(001)-oriented BiFeSc$_4$ surface (space group C2/c, #15), 7.7 Å film
functional: mBEEF
work function: 3.4 eV

(010)-oriented rhodium(III) oxide surface (space group Pbcn, #60), 10.3 Å film
functional: DFT-PBEsol
work function: 5.5 eV

La2CoPtGe4 (space group Amm2), (110) surface, 4.6 Å film
functional: DFT-HSE06
work function: 3.7 eV

GaSnTe (space group R$\bar{3}$m, #166), two-dimensional crystal, 2 layers
functional: vdW-DF-cx
work function: 4.4 eV

V2CoNiSi2 (space group R-3m), (11-20) surface, 7.6 Å film
functional: DFT-PBEsol
work function: 4.5 eV

Cu$_2$Sb$_2$Se$_5$, two-dimensional crystal
functional: vdW-DF
work function: 5.4 eV

(10$\bar{1}$0)-oriented ZrNiAl-type AlGdPd surface, 6.2 Å film
functional: DFT-HSE06
work function: 2.8 eV

(010)-oriented MoTa$_5$ surface (space group Cmmm, #65), 13.8 Å film
functional: r2SCAN+rVV10+SOC
work function: 4.9 eV

(010)-oriented Ge$_2$Ni$_2$Pd surface (space group Pm, #6), 12.9 Å film
functional: DFT-HSE06
work function: 4.7 eV

(001)-oriented In$_5$Rh$_2$Zn surface (space group P4$_2$/m, #84), 7.1 Å film
functional: HSE03
work function: 4.1 eV

(100)-oriented Al$_2$WZn surface (space group I$\bar{4}$m2, #119), 9.2 Å film
functional: DFT-r2SCAN
work function: 4.4 eV

WReS3Se (space group No. 8), 2D form, 2-layer
functional: rVV10
remark: doubtful
work function: 4.2 eV

(110)-oriented PtRu$_2$Ti$_3$ surface (space group P4/mmm, #123), 8.8 Å film
functional: DFT-PBEsol
work function: 4.4 eV

(10$\bar{1}$0)-oriented magnesium cyanamide surface (space group R$\bar{3}$m, #166), 6.6 Å film
functional: r2SCAN+rVV10
work function: 4.7 eV

ordered NiTe$_{0.5}$Se$_{1.5}$ (space group R$\bar{3}$m, #166), two-dimensional crystal, 2 layers
functional: r2SCAN+rVV10
work function: 5.0 eV

(10$\bar{1}$0)-oriented In$_2$La$_3$Zn surface (space group P$\bar{3}$m1, #164), 9.4 Å film
functional: DFT-PBEsol
work function: 3.2 eV

(100)-oriented CuGaIrZn surface (space group I$\bar{4}$m2, #119), 9.5 Å film
functional: HSE12
work function: 4.5 eV

(010)-oriented Co$_2$La$_6$N surface (space group C2/m, #12), 7.7 Å film
functional: WC
work function: 1.4 eV

(0001)-oriented Co$_4$Ni$_3$ surface (space group P6$_3$/m, #176), 4.0 Å film
functional: DFT-r2SCAN
work function: 4.9 eV

YZnNiGe2 (space group I-4m2), (100) surface, 6.0 Å film
functional: DFT-HSE06
work function: 4.1 eV

Ni$_2$SiZr, thin (10$\bar{1}$0)-oriented layer, about 10 Å thick (on the ordered crystal's own axes), with Pd for the outermost Ni
functional: DFT-PBEsol
work function: 3.8 eV

BaScP (space group P4/nmm), (101) surface, 7.8 Å film
functional: TASK
work function: 1.9 eV

(110)-oriented LaMg$_2$Pd surface (space group Cmcm, #63), 11.9 Å film
functional: DFT-r2SCAN
work function: 3.6 eV

(10$\bar{1}$0)-oriented IrNi$_5$ surface (space group P$\bar{6}$2m, #189), 11.3 Å film
functional: DFT-PBEsol
work function: 4.8 eV

(100)-oriented Cu$_5$Ge surface (space group C2/m, #12), 7.6 Å film
functional: r2SCAN+SOC
work function: 4.2 eV

(100)-oriented Ge$_2$RhYZn surface (space group I$\bar{4}$m2, #119), 8.0 Å film
functional: DFT-HSE06
remark: doubtful
work function: 3.7 eV

Fe6PtPdNi2 (space group P4mm), (110) surface, 7.5 Å film
functional: DFT-r2SCAN
work function: 4.6 eV

Ti4TaAl5 (space group P4/mmm), (110) surface, 7.9 Å film
functional: DFT-r2SCAN
work function: 4.1 eV

(100)-oriented ordered In$_{0.8}$Ga$_{0.2}$As surface (space group I$\bar{4}$, #82), 4.7 Å film
functional: DFT-r2SCAN
work function: 4.4 eV

(100)-oriented CrRu$_2$ surface (space group Pnma, #62), 10.3 Å film
functional: r2SCAN+rVV10
work function: 4.5 eV

(110)-oriented D03 Fe$_3$Ge surface, 6.0 Å film
functional: DFT-HSE06
work function: 4.5 eV

(10$\bar{1}$0)-oriented CrIr$_2$ surface (space group P$\bar{6}$2m, #189), 6.2 Å film
functional: TM
remark: doubtful
work function: 5.0 eV